Simulation summary

- Ti<sub>2</sub>AgAl in I4/mmm: anisotropic Eliashberg theory in PBEsol anisotropic Eliashberg T<sub>c</sub> 2.9 K
- ThAuSi in P-6m2: anisotropic Eliashberg theory in PBEsol anisotropic Eliashberg T<sub>c</sub> 7.8 K
- CaRu<sub>2</sub>SiAs in I4mm: anisotropic Eliashberg theory in PBEsol anisotropic Eliashberg T<sub>c</sub> 0.2 K
- NiAs-type TiAs: anisotropic Eliashberg theory in PBEsol anisotropic Eliashberg T<sub>c</sub> 0.2 K